Calculated properties

Q: What does ωB97M-V//ωB97X-D3(BJ) give for gaseous CoF(OH) (name: fluoro(hydroxo)cobalt) (remark: not a one-electron transition, so may not be a spectrum's first strong band)?
A: The energy change of the cation on relaxation from the neutral geometry is -0.33 eV.

Q: What does transition-state theory on rev-vdW-DF2//r2SCAN+rVV10 give for the reaction N-H* + Ru(acac)3 → N-Ru(acac)2* + Hacac (Ru(acac)3 = tris(acetylacetonato)ruthenium) on a-Si3N4 with an areal density of 4.3 per nm² for NH2 and 4.3 per nm² for NH (at a gas pressure of 10 Pa, in a 2.33 nm² simulation cell) (remark: this method missed its lab check on sticking probabilities; its edge-sharing tetrahedra may be unusually reactive; one patch of a glass that a learned potential made; the slab has a lower form)?
A: The log₁₀ of the net reaction rate per surface site (s⁻¹) at 150 °C, side reactions ignored is -11.9, the log₁₀ of the net reaction rate per surface site (s⁻¹) at 250 °C, side reactions ignored is -10.3, the log₁₀ of the net reaction rate per surface site (s⁻¹) at 350 °C, side reactions ignored is -9.3 and the log₁₀ of the net reaction rate per surface site (s⁻¹) at 450 °C, side reactions ignored is -8.5.

Task: estimate the r2SCAN meta-GGA result for niobium segregated at the Mo(110)∥N-terminated wz-AlN(000-1) coincidence interface (A = 0.84 nm² per solute, coincidence lattice of 6:5 surface meshes, azimuthal rotation 19.5°, AlN strained by 1.4% and -0.6%) (remark: not checked against measurements; an idealized interface, with no sites tried inside the AlN).
Answer: E_seg^FS, solute from a bulk substitutional site in Mo to the Mo fracture surface (negative = binding) -0.18 eV

Q: What does r2SCAN+rVV10 give for polar orthorhombic (Pca21) HfO2 with Ga on 12.5% of the cation sites and Nb on 12.5% of the cation sites (stress-free, one quasi-random Hf24Ga4Nb4O64 cell, uniform polarization reversal with oxygen crossing the cation planes, through Pbcm)?
A: The transition-state cell volume normalized per cation site is 31.65 Å³ and the calculated VBM–CBM gap (at the transition state) is 3.41 eV.

Task: estimate the ωB97M-V/C-PCM//B3LYP-D4 result for Si-H bond cleavage in Si(GeH3)(OH)2-H (SiGe cluster model) by aqueous OH⁻ (3 additional explicit water molecules, 1 M etchant, associative mechanism) (remark: this method missed its lab check).
Answer: Gibbs free energy of the reactant complex relative to the separated reactants at 25 °C -15.1 kJ/mol, Gibbs free energy of the first transition state (Si-O bond formation) relative to the separated reactants at 25 °C 26.7 kJ/mol, G_rel of the intermediate (adduct, 25 °C, separated reactants as reference) -7.3 kJ/mol, free energy of the second transition state (Si–H bond breaking and hydrogen transfer) with respect to the isolated reactants at 25 °C 26.9 kJ/mol and Gibbs free energy of the product complex relative to the separated reactants at 25 °C -105.5 kJ/mol

Task: estimate the harmonic transition-state theory on RPBE//rev-vdW-DF2 result for C2H6(a) → C2H5(a) + H(a) on the Mo(110) facet.
Answer: log10(k_rev/s⁻¹) at 300 °C, per site at unit coverages 3.4 and log₁₀ of the surface reaction probability per collision from the gas phase at 300 °C -11.2

Q: What does r2SCAN meta-GGA give for Sc substituting for Al at an IDB*-type inversion domain boundary on (10-10) in hexagonal AlN in No. 186 (in the q = 0 charge state)?
A: The scandium Bader net charge at the nearest site to the fault plane is 1.88 e, the shortest interatomic distance from Sc at the site adjacent to the fault plane (closest site) is 2.026 angstrom, the Q_Bader(Sc), far from the fault is 1.88 e, the nearest-neighbor distance of Sc far from the fault is 2.035 angstrom and the relaxation volume far from the fault is 7.2 Å³.

Task: estimate the r2SCAN+rVV10 result for Pca2₁ HfO2 with 6.25% In on cation sites, compensated by vacancies on 1.56% of O sites (film orientation (111), biaxial strain +2%, alloy model: one Hf30In2O63 SQS, domain state: single, tensor axes: 1 = long axis, 3 = P direction from the fluorite reference).
Answer: clamped-ion piezoelectric constant e33 0.56 C/m2, ion-relaxation contribution to e33 -1.86 C/m2 and clamped-ion C33 432 GPa

Q: What does B2GP-PLYP-D3(BJ)//ωB97X-D3(BJ) give for gaseous Si(CH2Ph)F3 (name: (benzyl)trifluorosilane) (remark: the ion is at best metastable)?
A: The EA_adiab is -0.66 eV.

Task: estimate the r2SCAN+rVV10 result for the reaction BH3(g) + H* → BH2* + H2(g) (exchange with a surface group; the two bonds swap partners) at a surface Si atom on strained Si(001)-2x1:H (+3.0% in-plane, negative for compression) (in-plane supercell area 2.51 nm²) (remark: the saddle covers only a later part of the step).
Answer: transition-state interatomic distance of the B–Si bond made in the reaction 1.97 angstrom, transition-state interatomic distance of the H–H bond made in the reaction 0.75 angstrom, d(B–H) at the TS (bond cleaved) 2.42 angstrom, d(Si–H) at the TS (bond cleaved) 3.19 angstrom and lower bound on the size of the imaginary frequency along the reaction coordinate at the TS 78 1/cm

Q: What does LAK on r2SCAN geometries give for an O atom (bonded to 1 In and 2 Ga; 3.06 Å from the defect) at an O vacancy holding one H (charge +1; as H on metal; the missing O was bonded to 2 In and 1 Zn; nearest metals In at 2.0 Å, Zn at 2.1 Å, In at 2.1 Å, Ga at 3.5 Å and In at 3.5 Å) in In-Ga-Zn oxide (amorphous, 4:2:3 metal atomic ratio) (remark: such values missed their lab check; a learned potential made the glass)?
A: The ¹⁷O C_Q is 5.08 MHz.

Task: estimate the transition-state theory on rev-vdW-DF2//r2SCAN+rVV10 result for HfCl4 adsorbed on a full inhibitor layer of trichloro(propyl)silane (bound by Si(nPr)Cl3 → SiC3H7Cl2* + Cl*; 2.0 per nm²), less one molecule per cell, on bare copper(111) (at a gas pressure of 10 Pa, in a 1.48 nm² simulation cell) (remark: not checked against measurements; with estimated vibrations).
Answer: common logarithm of the fraction of sites occupied by the intact molecule at equilibrium at 250 °C, disregarding reactions -2.8